Simulation summary

| Formula | Symmetry | System | Functional | Remark | Result |
|---|---|---|---|---|---|
| ordered Ba2Sb0.5As0.5 | P4/mmm | - | HSE06 | - | computed band gap 0.00 eV |
| CaRu2GeAs | I4mm | - | PET-OMat-S (machine-learned potential) | - | lowest optical phonon at the zone centre (negative if imaginary) 133.5 cm⁻¹ |
| MgYPdAg | F-43m | - | SevenNet-l3i5 (machine-learned potential) | - | longitudinal speed of sound in a polycrystal 3.751 km/s; transverse speed of sound in a polycrystal 1.370 km/s; elastic Debye temperature 169.4 K |
| Sr2Y | I4/mmm | cell parameters taken from Sr2Ca | PBEsol | doubtful | resistivity from phonons at 300 K (in the basal plane) 112.6 μΩ cm; resistivity from phonons at 300 K (along c) 198.6 μΩ cm; electron-phonon coupling constant λ 0.431; electrons' mean free path at 300 K 2.345 nm |
| Ti2NbAl5 | Pmmm | - | LDA | - | density of states within about 0.2 eV of the Fermi level 0.424 states/eV per atom |
| Ba4Zn2As3P | Cm | - | PET-MAD-S 1.6+D3(BJ) (machine-learned potential) | - | bulk modulus 45 GPa |
| Hf3MoC4 | Cmmm | - | HSE06 | - | elastic Debye temperature 607.9 K |
| LiTaN2 | R-3m | - | SevenNet-0 (machine-learned potential) | - | volume 10.7 Å³/atom |